Simulation summary

L21 LuCu2In | r²SCAN | electron-phonon interaction constant lambda: 0.326 | average distance an electron travels between collisions at 300 K: 10.35 nm
TiWCu (P4/nmm), +3.6% biaxial strain in the (110) plane, other dimensions held | GGA-PBEsol | electron-phonon interaction constant lambda: 0.287 | average distance an electron travels between collisions at 300 K: 8.239 nm